monoclinic lead chloride PbCl4 (C2/c), under 3 GPa pressure
functional: DD-r2SCANH
theoretical smallest direct gap: 3.425 eV

orthorhombic NiGe (Pnma), +3% uniaxial strain along [010]
functional: DFT-r2SCAN
longest distance from Ni to its first shell of neighbours: 2.855 Å
mean transverse strain: -1.107 %

monoclinic ordered Mg0.75Zn0.25O (C2/m), +0.75% isotropic strain within the (100) plane
functional: AM05
theoretical smallest direct gap: 3.687 eV

Rb2NaKH4 (Cmmm)
functional: rev-vdW-DF2
electron effective mass: 0.51 electron masses

orthorhombic V-W-Rh-Pt compound VWRhPt (Pmmm), +4.5% shear deformation between [100] and [001]
functional: DFT-HSE06
theoretical band gap: 0.00 eV

monoclinic strontium bismuth niobium oxide Sr2BiNbO6 (C2/m)
functional: DFT-PBEsol
bulk modulus: 134 GPa

tetragonal Ca2MgNAs (P4/mmm)
functional: WC
remark: without LO-TO splitting
highest zone-center phonon: 545 cm⁻¹

orthorhombic ordered In0.6Al0.4P0.8Sb0.2 (Imm2)
functional: DSH+SOC
theoretical smallest direct gap: 1.209 eV

CN (Pnnm)
functional: AFQMC
cohesive energy: 5.815 eV/atom

tetragonal calcium indium aluminum selenide CaInAlSe4 (I-4)
functional: DFT-PBEsol
bulk modulus: 22 GPa

In2GaP2As (I-4m2), -1.5% biaxial strain in the (001) plane
functional: GLLB-SC
theoretical smallest direct gap: 1.071 eV

rhombohedral Ag-Zn-Al compound Ag2Zn3Al3 (R32)
functional: PET-OMAD-S (machine-learned potential)
lowest optical phonon at the zone centre (negative if imaginary): 68.92 cm⁻¹

orthorhombic ordered Sc0.4Ga0.6N (Imm2), constrained to the Sc2Al3N5 lattice
functional: DFT-PBEsol
static dielectric constant: 11.3

orthorhombic yttrium lanthanum silicide YLaSi2 (Pmc2_1)
functional: WC
density of states within about 0.2 eV of the Fermi level: 0.682 states/eV per atom

orthorhombic rubidium palladium arsenide Rb2PdAs2 (Cmcm)
functional: DFT-r2SCAN
formation energy: -0.63 eV per atom

tetragonal ordered AlP0.5As0.25Sb0.25 (I-42m)
functional: PET-OMAD-S (machine-learned potential)
volume: 23.0 Å³ per atom